SrPd in Cmcm, no. 63 by DFT (r2SCAN) => D(E) averaged from about 0.2 eV below to about 0.2 eV above E$_F$ 0.238 states/eV per atom
CaMnFeBi$_2$ in I$\bar{4}$m2, no. 119 by DFT (PBE) => D(E) averaged from about 0.2 eV below to about 0.2 eV above E$_F$ 0.756 states/eV per atom, spin polarization around the Fermi energy 18.87 %, maximum spin magnetic moment on a single atom 2.806 Bohr magnetons
BaSrIrO$_4$ in I4mm, no. 107 by r²SCAN+rVV10 => D(E) averaged from about 0.2 eV below to about 0.2 eV above E$_F$ 0.516 states/eV per atom
Sr$_2$SnNbO$_6$ in P4/mmm, no. 123 by DFT (PBE) => D(E) averaged from about 0.2 eV below to about 0.2 eV above E$_F$ 0.302 states/eV per atom, Voigt–Reuss–Hill shear modulus 73.80 GPa, Hill-averaged Young's modulus 181.2 GPa, C$_{11}$ 238.9 GPa, C$_{12}$ 30.55 GPa, C$_{13}$ 54.86 GPa
In$_4$NAs$_2$Sb in Pmm2, no. 25 by AM05 => D(E) averaged from about 0.2 eV below to about 0.2 eV above E$_F$ 0.138 states/eV per atom
CuVOTe in P4/nmm, no. 129 by PBE+U => D(E) averaged from about 0.2 eV below to about 0.2 eV above E$_F$ 0.256 states/eV per atom, spin polarization around the Fermi energy 56.52 %, maximum spin magnetic moment on a single atom 2.013 Bohr magnetons
SbB$_3$N$_4$ in P$\bar{6}$m2, no. 187 by revPBE => D(E) averaged from about 0.2 eV below to about 0.2 eV above E$_F$ 0.293 states/eV per atom
SrRuS$_3$ in Pm$\bar{3}$m, no. 221 by DFT (LDA) => D(E) averaged from about 0.2 eV below to about 0.2 eV above E$_F$ 1.112 states/eV per atom, spin polarization around the Fermi energy -0.96 %, maximum spin magnetic moment on a single atom 1.234 Bohr magnetons
TaSiCSn in Pmm2, no. 25 by DFT (PBEsol) => D(E) averaged from about 0.2 eV below to about 0.2 eV above E$_F$ 0.542 states/eV per atom, ⟨v$_F$⟩ 3.777 10⁵ m/s
Ge3C in C2/m, +2% biaxial strain in the (010) plane by DFT (LDA) => D(E) averaged from about 0.2 eV below to about 0.2 eV above E$_F$ 0.066 states/eV per atom
La3Al in Pm-3m by DFT (LDA) => D(E) averaged from about 0.2 eV below to about 0.2 eV above E$_F$ 1.193 states/eV per atom, ⟨v$_F$⟩ 3.707 10⁵ m/s, Voigt–Reuss–Hill shear modulus 22.32 GPa, Hill-averaged Young's modulus 57.47 GPa, C$_{11}$ 66.00 GPa, C$_{12}$ 34.56 GPa
LiPtAl$_2$ in Fm$\bar{3}$m, no. 225 by DFT (LDA) => D(E) averaged from about 0.2 eV below to about 0.2 eV above E$_F$ 0.240 states/eV per atom, ⟨v$_F$⟩ 10.03 10⁵ m/s